Crystal; Case; Functional; Remark; Result
Si(100)(2×1) with two F atoms per dimer (one on each Si); etch step (*Si)2(*SiF)Si• + SF4(g) → (*Si)2(*SiF)SiF + SF3(g) (the dangling bond taking F from SF4), in-plane cell area of 1.18 nm²; HSE06-D3(BJ)//r2SCAN+rVV10; not checked against measurements; "energy of adsorption before reaction (negative = favourable) -0.24 eV; reaction energy ΔEr (free reactants to adsorbed products, desorption excluded) -1.69 eV"
α-cristobalite SiO2(101) with single silanols (one OH per surface Si) at 4.9 per nm²; "reaction O-Co(acac)2* + H2O → O-Co(OH)(acac)* + Hacac (co-reactant's ligand exchange; following O-H* + Co(acac)3 → O-Co(acac)2* + Hacac; the grafted Co is bonded to one O and one OH of the surface), surface supercell of 1.63 nm²"; rev-vdW-DF2//r2SCAN+rVV10; "not checked against measurements; a structure isn't fully relaxed"; "ΔE_ads before reaction (negative if bound) -0.82 eV; best-site reaction energy including product desorption, from separated reactants to separated products (best of the sites found) 1.38 eV; E(adsorbed products) − E(separated reactants), before desorption 0.12 eV"
H-covered Ge(111) with one adatom bound to each topmost Ge; etch step (*Ge)GeH(OH)2 + HCl(g) → *GeH + GeHCl(OH)2(g) (HCl breaking the last Ge-Ge back bond), in-plane cell area of 1.25 nm²; rev-vdW-DF2//r2SCAN+rVV10; not checked against measurements; "energy of adsorption before reaction (negative = favourable) -0.37 eV; net energy change from isolated reactants to isolated products -0.08 eV; reaction energy ΔEr (free reactants to adsorbed products, desorption excluded) -0.31 eV; desorption energy of the gas-phase product 0.23 eV"
Si0.5Ge0.5(100)-(2×1):H (one H per dimer atom); etch step (*Ge)(*Si)(*SiH)GeH + HCl(g) → (*Si)(*SiH)GeHCl + *GeH (HCl breaking the Ge-Ge back bond), Ge bound before reaction to one H (1.54 Å), two Si (2.40 and 2.46 Å) and another Ge (2.44 Å), of which the 2.44 Å bond breaks, 1.22 nm² in-plane cell; RPBE//r2SCAN+rVV10; "not checked against measurements; one random arrangement of the alloy"; "energy of adsorption before reaction (negative = favourable) 0.13 eV; energy of the product state with respect to the non-interacting reactants 0.67 eV"
AlN(0001) with H background coverage around the reaction site; "reaction Al(CH3)3(g) + NH2* → NH(Al(CH3)2)* + CH4(g) (exchange with a surface group; the two bonds swap partners) at a surface Al atom, H on 3 of every 4 surface atoms, including a neighbouring Al, 1.00 nm² slab cell"; rev-vdW-DF2//r2SCAN+rVV10; "not checked against measurements; the surface rearranged as it relaxed"; ΔE_ads before reaction (negative if bound) -1.61 eV
GaN(000-1)-(2×2)-Ga_ad, clean surface; "reaction B(C2H5)3(g) → B(C2H5)2* + C2H5* (dissociative adsorption; B(C2H5)2 goes to the N rest atom and C2H5 to the Ga adatom) at an adatom and the nearest rest atom (bare Ga and bare N), surface supercell of 1.05 nm²"; RPBE//r2SCAN+rVV10; not checked against measurements; "ΔE_ads before reaction (negative if bound) 0.68 eV; overall reaction energy, from the separated reactants to the product -1.48 eV"
amorphous HfO2 with a surface OH density of 6.7 nm⁻²; "reaction O-Zr(C5H5)(NMe2)2* + H2O → O-Zr(C5H5)(NMe2)(OH)* + HNMe2 (co-reactant's ligand exchange; following O-H* + ZrCp(NMe2)3 → O-Zr(C5H5)(NMe2)2* + HNMe2; the grafted Zr is bonded to one O and one OH of the surface), simulation cell of area 1.19 nm²"; r2SCAN+rVV10; "not checked against measurements; one patch of a glass that a learned potential made"; "pre-reaction adsorption energy (negative = energetically favorable) -0.91 eV; net energy change from isolated reactants to isolated products -0.44 eV; final-state energy with the by-product desorbed, referenced to the isolated reactants (best site found) -0.92 eV; energy of reaction with all products still adsorbed, relative to the isolated reactants -0.64 eV; gaseous product desorption energy 0.20 eV"
6-coordinate surface site on α-AlF3(01-12); ligand transfer F* + SOCl2 → Cl* + SOFCl, which hands Cl to a top Al atom (originally bonded to 6 F), cell area 1.92 nm²; HSE06-D3(BJ)//r2SCAN+rVV10; not checked against measurements; "adsorption energy of the reactant in the initial state, negative when bound -1.47 eV; energy of reaction between the separated reactants and the separated products 0.23 eV; energy of the adsorbed products relative to the separated reactants, before desorption -0.65 eV; E_des of the gaseous product 0.88 eV"
β-Si3N4(0001) slab capped with 6.0 NH2/nm² and 6.0 NH/nm²; "etch step (*N)2(*NH)HfF + HF(g) → (*N)2HfF2···*NH2 (HF adding across the Hf-N back bond (to *NH); Hf in place of the reacting Si atom; the site also has a dative bond to *NH), in-plane cell area of 1.50 nm²"; HSE06-D3(BJ)//r2SCAN+rVV10 with a ωB97M-V cluster correction; not checked against measurements; "energy of adsorption before reaction (negative = favourable) -0.67 eV; energy of the product state with respect to the non-interacting reactants -1.65 eV"
clean cation-polar (A) InP(111)-2×2 surface; "reaction SiH4(g) → SiH3* + H* (dissociative adsorption; SiH3 goes to the P atom and H to the In atom) at two bonded surface atoms (bare In and bare P), surface supercell of 1.80 nm²"; r2SCAN+rVV10; not checked against measurements; "ΔE_ads before reaction (negative if bound) -0.24 eV; overall reaction energy, from the separated reactants to the product -0.10 eV; E(product, best site found) − E(separated reactants) -0.43 eV"
amorphous Al2O3 slab carrying 7.2 F atoms per nm² of surface; etch step HF(g) → F (on 1 Al) + H (on 1 O), with the surface's O-Al and O-Al parted (HF splitting its H-F bond, starting over Al and O), in-plane cell area of 1.11 nm²; HSE06-D3(BJ)//r2SCAN+rVV10; "not checked against measurements; one patch of a glass that a learned potential made; the surface is metastable, as it has a lower form"; "energy of adsorption before reaction (negative = favourable) -0.90 eV; energy of the product state with respect to the non-interacting reactants -1.28 eV"
Re(0001) at zero adsorbate coverage; etch step CHF3(g) → CHF2 (on 3 Re) + F (on 1 Re) (CHF3 breaking its C-F bond), cell area 1.05 nm²; rev-vdW-DF2//r2SCAN+rVV10; not checked against measurements; "adsorption energy of the reactant in the initial state, negative when bound -0.15 eV; reaction energy ΔEr from the isolated reactants to the product -0.46 eV; ΔE_rxn for the same dissociation from isolated reactants to the lowest-energy product located (not necessarily the bonding shown in the equation) -0.54 eV"
TiN(111), with a full layer of NH in the places of the next N; reaction N-H* + Ti(OiPr)4 → N-Ti(OiPr)3* + iPrOH (first ligand exchange), 0.93 nm² cell; r2SCAN+rVV10; not checked against measurements; "ΔE_ads before reaction (negative if bound) -1.27 eV; E(separated products) − E(separated reactants) -0.29 eV; best-site reaction energy including product desorption, from separated reactants to separated products (best of the sites found) -0.93 eV; E(adsorbed products) − E(separated reactants), before desorption -0.51 eV; product desorption energy 0.22 eV"
Cu(100) surface, no adsorbates or surface termination groups; reaction NH3 → NH2* + H* (dissociative adsorption), surface supercell of 1.01 nm²; r2SCAN+rVV10; not checked against measurements; "ΔE_ads before reaction (negative if bound) -0.89 eV; overall reaction energy, from the separated reactants to the product -0.65 eV; E(product, best site found) − E(separated reactants) -0.70 eV"
clean AlAs(110) slab; "reaction Sb(CH3)3(g) → Sb(CH3)2* + CH3* (dissociative adsorption; Sb(CH3)2 goes to the As atom and CH3 to the Al atom) at two bonded surface atoms (bare Al and bare As), simulation cell of area 1.36 nm²"; r2SCAN+rVV10; not checked against measurements; "pre-reaction adsorption energy (negative = energetically favorable) -1.27 eV; ΔE from reactants at infinite separation to product -1.65 eV"